Simulation summary

PET-OMAD-S (machine-learned potential) predicts that a Si(Ga) center in Ga2ZrMg [P4/mmm, #123] (1 of 16 replaced) has a ΔE_sub of 0.13 eV.

DFT-LDA gives a neutral S vacancy (site 4 of 7) in W3VS7Se [Pm] (24-atom cell, from the pure elements) (remark: doubtful: it includes the strain energy of another functional's geometry) a defect formation enthalpy ΔH_f of 3.62 eV.

HSE06 hybrid DFT predicts that Al8N2P4SbAs [Amm2, #38] has a calculated band gap of 0.00 eV.

r2SCAN meta-GGA predicts that Se substituting for Sn in Cu2ZnSnS4 [I-42m] (1 in 4) has a ΔE_sub of 2.92 eV.

HSE06 hybrid DFT gives MgGaAlSeS2Te [P1] a bulk elastic modulus of 40 GPa.

r2SCAN meta-GGA gives Ta substituting for Fe (12-fold site) in Fe3Al2Si3 [P-1] (1 in 12) (remark: doubtful) a M_tot per cell of 1 μ_B and a largest local spin magnetic moment μ_spin of 1.180 μ_B.

r²SCAN+rVV10 predicts that Ti substituting for Sc in MgScCrS4 [Imma] (1 in 4) has a M_tot per cell of 13 μ_B and a largest local spin magnetic moment μ_spin of 2.918 μ_B.

MS-PBEl gives the (11-20) surface of HfNiP [P63/mmc] (3.7 Å film) a DOS within ~0.2 eV of E_F of 0.759 states/eV per atom.

PET-OMAD-S (machine-learned potential) predicts that the (11-20) surface of Zr4Sn2CN [P-3m1] (5.0 Å film) has a specific surface energy of 1.88 J m⁻².

r2SCAN meta-GGA predicts that Sb substituting for Se (site 2 of 2) in Mg2SeTe [Cm] (1 in 12) has a calculated largest E_g near the Fermi energy of 1.673 eV and a calculated energy gap between occupied and unoccupied states of 0.665 eV.

HSE06 hybrid DFT predicts that a Br(O) center (4-fold site) in MgSiO3 perovskite (1 of 24 replaced) has a lattice parameter a of 4.951 Å, a b of 7.312 Å, a unit cell dimension c of 4.803 Å, a ⟨d_NN⟩ (dopant site, 4-fold coordination) of 2.318 Å and a change in cell volume per atom of 7.564 %.

Measurements on bulk NbC0.5 (alloy, orthorhombic) find a band gap of 0 eV (a metal, no gap). DFT-LDA predicts that a (10-10)-oriented Nb2C surface [P-3m1, #164] (thickness t = 5.4 Å) has a calculated band gap of 0.00 eV.

optPBE-vdW gives the (110) surface of La2BiTe [I41/amd] (9.2 Å film) a specific surface energy of 0.90 J m⁻².

r2SCAN meta-GGA gives Ga2TeSe4 [I4/m, #87] a bulk elastic modulus of 22 GPa.

r2SCAN meta-GGA gives P substituting for Te (site 1 of 6) in MgCd4HgTe6 [Cm] (1 in 18) a ΔE_sub of 1.63 eV.

DFT-LDA predicts that a neutral V(Si) center (site 7 of 11) in Ge4Si11C [Cm, #8] (pure-element reservoirs, 32-atom supercell) (remark: doubtful: it includes the strain energy of another functional's geometry) has a defect formation enthalpy ΔH_f of 2.96 eV.